First-principles data

Task: estimate the PW91 result for a two-dimensional crystal of CrNbSe4 (+1.2% biaxial strain in its plane).
Answer: net moment 0.5 μB per atom